Calculated properties

SeS2 [P1]
functional: r2SCAN+rVV10 and r2SCAN
remark: signs depend on the cell's orientation
piezoelectric strain tensor component d31: -0.6 pC/N
piezoelectric strain tensor component d32: 0.0 pC/N
piezoelectric strain tensor component d33: 0.7 pC/N
piezoelectric strain tensor component d34: 2.8 pC/N
piezoelectric strain tensor component d35: -2.6 pC/N
piezoelectric strain tensor component d36: -3.8 pC/N

CdInAsS [R3m]
functional: r2SCAN+rVV10 and r2SCAN
remark: signs depend on the cell's orientation
piezoelectric strain tensor component d15: 2.2 pC/N
piezoelectric strain tensor component d22: 1.4 pC/N
piezoelectric strain tensor component d31: 0.9 pC/N
piezoelectric strain tensor component d33: -3.1 pC/N

CuFe5O8 [F-43m]
functional: PBEsol+U
remark: signs depend on the cell's orientation
piezoelectric strain tensor component d14: -2.0 pC/N

ZnIn2Se2S2 [C2]
functional: r2SCAN+rVV10 and r2SCAN
remark: signs depend on the cell's orientation
piezoelectric strain tensor component d14: -1.7 pC/N
piezoelectric strain tensor component d16: -8.9 pC/N
piezoelectric strain tensor component d21: -3.9 pC/N
piezoelectric strain tensor component d22: -0.8 pC/N
piezoelectric strain tensor component d23: 4.8 pC/N
piezoelectric strain tensor component d25: -4.0 pC/N